Calculated properties

When TiCoNiAl (P4mm) is calculated with DFT (PBE), the density of states within about 0.2 eV of the Fermi energy is 0.786 states/eV per atom, the avg. Fermi velocity vF is 2.692 10⁵ m/s, the electron spin polarization in an energy window around EF is 9.59 %, the maximum local spin moment is 0.739 μB, the polarization-averaged intraband plasma energy is 3.895 eV and the Drude plasma frequency for light polarized in the basal plane is 3.995 eV.

When AgCu2Ga (F-43m) is calculated with PET-OMat-S (machine-learned potential), the atomic volume is 14.2 Å^3/atom.

We ran DFT (PBE) on Mn3Fe3GaBi (P-6m2) and found that its cell length a is 5.432 Å, its unit-cell parameter c is 4.239 Å, its crystallographic density Dx is 9.367 g/cm³, its mean NN distance is 2.532 Å, its minimum distance from Ga to its nearest neighbors is 2.699 Å and its longest center-to-vertex distance in the Ga coordination polyhedron is 2.722 Å.

We ran DFT (PBEsol) on Li4SrSe2I2 (P4/mmm) (+1% uniaxial strain along [110]) and found that its average transverse strain is -0.268 %.

We ran hybrid DFT (HSE06) on a sheet of HfMoSe2Te2 (remark: doubtful: this k-mesh is coarse for a metal) and found that its work function Φ is 5.11 eV.

When SnSi3 (P-4m2) is calculated with DFT (PBE), the atomic volume is 23.9 Å^3/atom.

When InCo (Pm-3m) is calculated with DFT (PBEsol), the atomic volume is 14.5 Å^3/atom.

When Fe3Co2Ni (P4/mmm) (+1% biaxial strain parallel to (100)) is calculated with MACE-MPA-0 (machine-learned potential), the total energy per atom referenced to zero strain is 1.339 meV/atom and the average of the two in-plane principal stresses (tension taken as positive) is 1.882 GPa.

We ran DFT-LDA on ordered Cd0.5Zn0.5O (P3m1) and found that its formation energy from the elements is -1.38 eV per atom.

When TiZrCrN3 (I4mm) is calculated with DFT (PBE), the magnetic moment per atom is 0.38 μB per atom.

We ran DFT (r2SCAN) on purple plague (AuAl2) (Fm-3m) and found that its formation energy from the elements is -0.49 eV per atom. In the lab, AuAl2 (Fm-3m) shows a formation enthalpy of -30.2 kcal/mol (298 K).

We ran PBE+U on MgNi11O16 (C222) and found that its atomic volume is 10.2 Å^3/atom.

We ran mBJ on Sn2Ge2SSe3 (Pm) (under uniaxial strain of -1.2% in the [100] direction) and found that its theoretical E_gap is 0.84 eV.

We ran DFT (PBEsol) on Co3Ni4Ge4 (P3m1) (-0.5% biaxial strain parallel to (11-20)) and found that its density of states within about 0.4 eV of the Fermi energy is 0.832 states/eV per atom, its total energy per atom referenced to zero strain is 0.524 meV/atom and its average of the two in-plane principal stresses (tension taken as positive) is -1.426 GPa.

We ran DFT (PBE) on an atomically thin sheet of BiSbGa2Te6 (under an in-plane biaxial strain of +1.5%) (remark: doubtful) and found that its VBM depth below vacuum is 5.03 eV.

When Mg5HgS3Te3 (P3m1) is calculated with B3LYP, the theoretical E_gap is 1.58 eV.